Computed values

| crystal | space group | case | method | remark | result |
|---|---|---|---|---|---|
| RbAuS2(100) slab | Cmcm, #63 | 8.5 Å thick | HSE | - | mean distance to the nearest neighbour 2.567 Å; distance between the film's outermost nuclei 5.797 Å; shortest distance between two atoms 2.339 Å |
| Sc2Pd2Pt2Zn3 | Cm, #8 | - | DFT-LDA | doubtful: it includes the strain energy of another functional's geometry | energy of formation -0.8 eV per atom |